DFT results

When orthorhombic calcium tartrate (C2221) is calculated with DFT-r2SCAN, the static dielectric constant is 5.5.